Calculated properties

Formula, Method, Result
"Sr₃Ti₂O₇ (001) with a Cu (100) overlayer, fit 2", r2SCAN+rVV10, shortest distance across 2.04 Å; interface dipole 2.90 eV
I-42m Cu2CdGeSe4(001) on P3121 Te(10-10), r2SCAN+rVV10 with HSE06 band edges, valence offset (film less substrate) -0.265 eV; conduction offset (film less substrate) 0.151 eV